Simulation summary

HSE06-D3(BJ)//r²SCAN+rVV10 run on InGaZnO₄ (amorphous, OH coverage 6.9 nm⁻²), reaction O-H* + SiH2Cl2 → O-SiH2Cl* + HCl (first ligand exchange), 1.16 nm² cell (remark: one patch of a glass that a learned potential made) finished: calculated electronic gap of the thin slab model with its surface states prior to the reaction step = 3.01 eV, top of the slab's occupied states referenced to vacuum before the step = -6.69 eV, lowest unoccupied energy level of the starting slab with respect to vacuum = -3.68 eV, calculated post-reaction bandgap of the thin slab with surface states included and any volatile product desorbed = 2.95 eV, E_HOMO − E_vac of the slab after the reaction step with any gaseous product removed = -6.75 eV, E_LUMO of the reacted slab vs. vacuum (any gas-phase product removed) = -3.80 eV
HSE06 run on Cu on Si's site near the interface of pseudomorphic Si0.75Ge0.25 on Si(001), 2.0 Å into the Si0.75Ge0.25 from interface 1, at a site bonded to 4 Si, Fermi level at the VBM of Si0.75Ge0.25, against fcc Cu and Si (remark: one site in one model; a hybrid's energy for a metal is a doubtful reference; not checked against measurements) finished: defect formation energy E_f for q = +1 = 2.69 eV, defect formation energy E_f for q = 0 = 2.63 eV, defect formation energy E_f for q = -1 = 2.85 eV, defect formation energy E_f for q = -2 = 3.57 eV, defect formation energy E_f for q = -3 = 4.65 eV
optB88-vdW on rev-vdW-DF2 geometries run on unmodified GaN (101̄0) surface, ordered monolayer of the amine C10H6F17N (R-NH2 → RNH2*, R = 1H,1H,2H,2H-perfluorodecyl), 3.04 molecules per nm², 1 per cell (remark: this kind of calculation missed its lab check; such changes were mostly too negative; protons moved, so the layer isn't quite the equation's product) finished: work function shift ΔΦ on coating (vacuum-level step, excluding band bending) = 0.14 eV
DD-r²SCAN run on 3C-carborundum, boron on the silicon site neighboring aluminum on the silicon site, in its lowest form at each charge (remark: not checked against measurements) finished: minimum principal component of the elastic dipole tensor, charge state -1, Fermi level at the valence band maximum (positive for expansion) = -6.4 eV, middle of the three eigenvalues of the elastic dipole P, charge state q = -1, Fermi level pinned at the VBM, P > 0 for expansion = -2.6 eV, largest principal value of the elastic dipole tensor in charge state -1 with the Fermi level at the VBM (positive for lattice expansion) = -1.5 eV
r²SCAN+rVV10 run on single Pd atom on freestanding monolayer 1H-MoSe₂ with an O_Se substitutional defect in the upper face, at the transition state for passing through finished: closest Pd–O distance = 2.33 Å
TASK on r²SCAN geometries run on bulk ZnSe (F-43m) in which 3.12% of the zinc sites are occupied by copper (impurity density 6.9×10²⁰ cm⁻³), periodic array of neutral dopants, at the undoped r2SCAN lattice, no spin-orbit coupling (remark: not checked against measurements; its carriers are neither clearly free nor bound) finished: total moment μ_tot per dopant = 0.98 Bohr magnetons, local magnetic moment of Cu = 0.32 Bohr magnetons, spin magnetic moment on the atoms coordinating Cu = 0.23 Bohr magnetons
r²SCAN on HSE06 geometries run on monoclinic gallium sesquioxide, zinc on the gallium site neighboring titanium on the gallium site, charge +1, spin 1/2, on the Ga site with 4 O at a mean 1.84 Å and the Ga site with 6 O at a mean 2.00 Å, about C1 symmetry finished: total spin population on the Ga atoms = -0.02 electrons, total spin population on the O atoms = 1.02 electrons, total spin population on the Ti atoms = 0.00 electrons, total spin population on the Zn atoms = 0.01 electrons
B3LYP-D4/C-PCM run on aqueous cleavage of the Si-N bond of Si(OH)₃-NHSi(OH)₃ (a cluster model of silicon nitride) by the HO₂⁻ anion with its O-O bond intact, 3 further explicit waters, etchant at 1 mol/L, associative path (remark: this method missed its lab check; ωB97M-V's Si-N barriers are far below those from measured etch rates) finished: G(top) − G(bottom) at 25 °C for the two points that set the ωB97M-V barrier = 65.7 kJ mol⁻¹
HSE06 ΔSCF run on Al₂O₃ on In₃GaZn₂O₈ (both amorphous), Al atom (bonded to 3 O at 1.74 to 1.80 Å and 1 N at 1.80 Å; bonded to the added N; 0.4 Å into the amorphous Al2O3 from the interface) at an O vacancy with added N (charge -1; 0.1 Å into the amorphous In3GaZn2O8 from the interface) in a stack (remark: atoms' shifts narrowly missed their lab check; one small model of the interface; the frozen core made Al's shifts 12% off in test molecules) finished: Al 2p core-level shift relative to the same atom in the defect-free structure = -0.74 eV
r²SCAN+rVV10 run on O₃ on clean Au(111), coverage 0.86 per nm², intact (remark: this method missed its lab check; the real surface's reconstruction is left out) finished: E_ad (negative values indicate attraction to the surface) = -1.37 eV
r²SCAN+rVV10 run on amorphous SiO2 with 4.1 OH per nm², Mg atom (bonded to 6 C, and to 2 O of the surface) of intact adsorbed MgCp2, coverage 0.69 per nm² (remark: one small patch, and a learned potential made the glass; the surface is metastable, as it has a lower form; partly dissociated, with a bond stretched by over 18%) finished: z − z(top heavy atom of the adsorbate-free surface) = 0.0 Å
RPBE on r²SCAN geometries run on tantalum disilicide (TaSi₂) (P6₂22, no. 180), indium diffusing by the vacancy mechanism, on Si's site, paired with a vacancy of Si (remark: the same calculation in r2SCAN missed its lab check) finished: extrinsic diffusion activation energy (fixed vacancy concentration) = 0.67 eV
r2SCAN run on O diffusion along the Σ13 (320)[001] symmetric tilt grain boundary in fcc Cu (remark: this method missed its lab check) finished: O interstitial migration barrier along [001] = 0.54 eV, O interstitial migration barrier along [23̄0] = 1.45 eV
rev-vdW-DF2//r²SCAN+rVV10 run on initially clean Mo(211) after adsorption of 16.5 S atoms per nm², removal of one surface atom as Mo(g), 0.97 nm² cell (remark: not checked against measurements; a rebuilt layer, which a real surface needn't reach; an upper bound; r2SCAN+rVV10's magnetism here may be an artefact) finished: E_rem, lowest value among the sites found, any ligands sourced from the surface = 6.47 eV
LAK on r²SCAN geometries run on amorphous phase of In-Ga-Zn-O with 3:1:1 cation stoichiometry, H atom (neighbours In at 1.91 Å (which has 5 O), In at 2.08 Å (5 O), In at 2.37 Å (5 O); nearest O at 2.55 and 2.64 Å; H at 2.30 Å) at an O vacancy holding two H (charge 0; as two H on metals; the missing O was bonded to 3 In and 1 Zn; nearest metals In at 2.1 Å, In at 2.1 Å, Zn at 2.3 Å, In at 2.5 Å and Zn at 2.9 Å) (remark: such values missed their lab check, which had only other elements; a learned potential made the glass) finished: ²H quadrupolar coupling constant (C_Q) = 0.050 MHz, η (EFG) = 0.31
r²SCAN with semicore states run on amorphous phase of In-Ga-Zn-O with 4:1:1 cation stoichiometry, O atom (bonded to 4 In at 2.10 to 2.17 Å), defect-free, quenched sample 5 (remark: such values missed their lab check; a learned potential made the glass) finished: ¹⁷O QCC (C_Q) = 1.50 MHz
r²SCAN+rVV10//rev-vdW-DF2 run on reaction Hf(N(CH3)2)3(NH2)(Cp)* + H* → Hf(N(CH3)2)2(NH2)(Cp)* + HN(CH3)2* on Hf/N-terminated HfN(100) (remark: the same calculation in rev-vdW-DF2 missed its lab check; a much lower path may exist) finished: transition-state energy relative to the separately adsorbed reactants = 2.10 eV
HSE06 at r²SCAN's lattice run on zinc-blende InP (F-43m), vacancy of P next to interstitial H, charge +2, C3v symmetry, local vibrational mode: the 2nd highest of 2, a bend or wag of H across its bond to In, 2-fold degenerate finished: harmonic frequency calculated in the 64-atom host supercell with one k-point = 432 cm⁻¹
rev-vdW-DF2 run on SiI₃OCH(CH₃)₂(ads) → CH₃CH(CH₃)O(ads) + SiI₃(ads) on C54-TiSi₂(131), Si/Ti-terminated, Miller indices referred to axes a < b < c (remark: it probably has a faster way to split) finished: O-Si separation at the saddle point for the dissociating bond = 2.44 Å, transition-state imaginary-mode wavenumber with immobile slab atoms, sign dropped = 201 cm⁻¹, net charge on the adsorbate at the saddle point (Bader partitioning) = -1.10 e, E_ZPE(TS) − E_ZPE(IS) = -0.03 eV
r²SCAN ΔSCF on HSE06 geometries run on GeO2 on Ge(001), Ge atom (bonded to 4 O at 1.65 to 1.81 Å; 1.7 Å from the defect's centre; 4.2 Å into the amorphous GeO2 from the interface) at an O dangling bond (backed by one Ge) (charge -1; 5.1 Å into the amorphous GeO2 from the interface) in a stack (remark: atoms' shifts narrowly missed their lab check; one small model of the interface) finished: Ge 2p core-level shift relative to the same atom in the defect-free structure = -1.95 eV
r²SCAN on HSE06 geometries run on A-lanthanum sesquioxide, strontium on the lanthanum site neighboring aluminum on the lanthanum site, charge 0, spin 1/2, about C1 symmetry, nucleus: La with 7 O at 2.36 to 2.78 Å, 2.71 Å from the atom with the most spin (remark: a lower, rearranged state exists; the isotropic part lacks core polarization) finished: A_iso(¹³⁹La) = -13.7 MHz, anisotropic ¹³⁹La hyperfine coupling constant b (A∥ = a + 2b) = -1.52 MHz
r²SCAN on r²SCAN+rVV10 geometries run on bare NiSi(010), in the setting Pnma, whose b is the shortest axis, surface Si atom (bonded to 4 Ni and Si, and to Co of the adsorbate; 0.1 Å above the adsorbate-free surface's top heavy atom; one of 2 alike) beside intact adsorbed CoCp2, coverage 0.89 per nm² (remark: the thin slab distorts; the surface is metastable, as it has a lower form; partly dissociated, with a bond stretched by over 18%; a bond of the surface opens) finished: ground-state QTAIM charge of Si = 0.40 e, Q_Bader of Si (final state, incl. core-hole charge) = -0.41 e
r²SCAN molecular dynamics run on surface-fluorinated bixbyite In₂O₃(111), 3.4 bridging F nm⁻², recoil ejection of O from the surface, kick along the outward normal to the O atom, which has 4 O-In bonds to the surface and lies 1.83 Å below the highest atom, 1.78 nm² cell at 0 K (remark: not checked against measurements) finished: estimated kinetic energy remaining in the outward motion of O once free of the surface, given a recoil of 8.18 eV = 0.38 eV, estimated kinetic energy remaining in the outward motion of O once free of the surface, given a recoil of 9.473 eV = 1.86 eV
r²SCAN+rVV10 run on zero-bias junction of FE Hf₀.₅Zr₀.₅O₂(001) (Pca2_1) with N-terminated TiN(111) on both sides, 8 cation planes thick, ordered alloy, rock-salt TiN strained to fit the film, abrupt single-domain model, polarization counted from cubic fluorite, with 1/2 O added for each outermost cation at its top interface, polarized away from the top interface, at the interface that the polarization points toward (remark: not checked against measurements; an electrode reconstructed; the film reconstructed here) finished: surface density of contacts between the film's Zr and the electrode's N = 7.6 per nm², shortest contact distance between film Zr and electrode N atoms = 2.30 Å, interatomic distance averaged over Zr(film)···N(electrode) contacts = 2.61 Å, surface density of contacts between the film's Zr and the electrode's Ti = 11.4 per nm², shortest contact distance between film Zr and electrode Ti atoms = 3.12 Å, interatomic distance averaged over Zr(film)···Ti(electrode) contacts = 3.52 Å